Computed values

[r2SCAN+U] MgO₄V₂ (Pbcm): nearest-neighbour V–O distance = 1.95 angstrom, nearest-neighbour Mg–O distance = 2.05 angstrom
[r2SCAN+rVV10] Au₂I₈U (P-1): nearest-neighbour Au–I distance = 2.65 angstrom, nearest-neighbour U–I distance = 2.89 angstrom
[r2SCAN] Ga₂MgNi₅ (I4/mmm): nearest-neighbour Ni–Ga distance = 2.41 angstrom, nearest-neighbour Mg–Ni distance = 2.51 angstrom, minimum Ni–Ni interatomic distance = 2.51 angstrom
[r2SCAN] La₂MnO₂Se₂ (Cmc2₁): nearest-neighbour Mn–O distance = 1.96 angstrom, nearest-neighbour La–O distance = 2.33 angstrom, nearest-neighbour Mn–Se distance = 2.52 angstrom, nearest-neighbour La–Se distance = 3.10 angstrom
[r2SCAN] CeO₅W (C2/c): nearest-neighbour W–O distance = 1.88 angstrom, nearest-neighbour Ce–O distance = 2.15 angstrom
[r2SCAN] Cu₅Rh₆Sb (Cmmm): nearest-neighbour Rh–Cu distance = 2.53 angstrom, nearest-neighbour Rh–Sb distance = 2.60 angstrom
[r2SCAN] In₂O₆W (Pnnm): nearest-neighbour W–O distance = 1.88 angstrom, nearest-neighbour In–O distance = 2.09 angstrom
[r2SCAN+rVV10] Cs₃PrS₆Tb₂ (C2/m): nearest-neighbour Tb–S distance = 2.78 angstrom, nearest-neighbour Pr–S distance = 2.87 angstrom, nearest-neighbour Cs–S distance = 3.43 angstrom
[r2SCAN+rVV10] AlCl₆HgNa (C2): nearest-neighbour Al–Cl distance = 2.14 angstrom, nearest-neighbour Hg–Cl distance = 2.29 angstrom, nearest-neighbour Na–Cl distance = 2.70 angstrom
[r2SCAN] Ag₂LaO₄ (I4₁/a): nearest-neighbour Ag–O distance = 2.07 angstrom, nearest-neighbour La–O distance = 2.53 angstrom
[r2SCAN+rVV10] Ag₃Cs₂RbSb₂ (R-3m): nearest-neighbour Ag–Sb distance = 2.70 angstrom, nearest-neighbour Cs–Sb distance = 3.74 angstrom, nearest-neighbour Cs–Rb distance = 4.22 angstrom
[r2SCAN+rVV10] ILa₂Si₂ (Imma): minimum Si–Si interatomic distance = 2.40 angstrom, nearest-neighbour La–Si distance = 3.07 angstrom, nearest-neighbour La–I distance = 3.40 angstrom
[r2SCAN] CaO₆Pb₂U (P2₁/c): nearest-neighbour U–O distance = 2.01 angstrom, nearest-neighbour Ca–O distance = 2.33 angstrom, nearest-neighbour Pb–O distance = 2.38 angstrom
[r2SCAN] AuSr₅Zn₂ (I4/mcm): minimum Zn–Zn interatomic distance = 2.43 angstrom, nearest-neighbour Sr–Zn distance = 3.23 angstrom, nearest-neighbour Sr–Au distance = 3.41 angstrom
[r2SCAN] Al₅Fe₆V (C2/m): nearest-neighbour Fe–Al distance = 2.45 angstrom, nearest-neighbour V–Fe distance = 2.48 angstrom
[r2SCAN+rVV10] F₂O₆P₂Zr (P-3m1): nearest-neighbour P–O distance = 1.51 angstrom, nearest-neighbour P–F distance = 1.55 angstrom, nearest-neighbour Zr–O distance = 2.07 angstrom
[r2SCAN+rVV10] CoPSr (P4/nmm): nearest-neighbour Co–P distance = 2.21 angstrom, nearest-neighbour Sr–P distance = 3.09 angstrom
[r2SCAN] MgPt₂ (I4₁/amd): nearest-neighbour Mg–Pt distance = 2.70 angstrom, minimum Pt–Pt interatomic distance = 2.77 angstrom
[r2SCAN+U] CuGaAlO4 (P4122): nearest-neighbour Ga–O distance = 1.84 angstrom, nearest-neighbour Al–O distance = 1.85 angstrom, nearest-neighbour Cu–O distance = 1.97 angstrom
[r2SCAN] La₁₂Sn₃Zn (P4/mmm): minimum La–La interatomic distance = 3.51 angstrom, nearest-neighbour La–Zn distance = 3.51 angstrom, nearest-neighbour La–Sn distance = 3.56 angstrom
[r2SCAN] CrCu₇ (Fm-3m): nearest-neighbour Cr–Cu distance = 2.57 angstrom, minimum Cu–Cu interatomic distance = 2.57 angstrom
[r2SCAN+U] Ca2WMoO6 (C2/m): nearest-neighbour W–O distance = 1.92 angstrom, nearest-neighbour Mo–O distance = 2.09 angstrom, nearest-neighbour Ca–O distance = 2.36 angstrom
[r2SCAN+rVV10] Br₆LiSnTl (P-31c): nearest-neighbour Sn–Br distance = 2.63 angstrom, nearest-neighbour Li–Br distance = 2.71 angstrom, nearest-neighbour Tl–Br distance = 3.24 angstrom
[r2SCAN] As₂CaO₆ (C2/c): nearest-neighbour As–O distance = 1.67 angstrom, nearest-neighbour Ca–O distance = 2.43 angstrom